Simulation summary

formula	space group	method	calculated minimum direct band gap [eV]
rhombohedral Na$_5$HCl$_4$	R-3m	HSEsol	5.264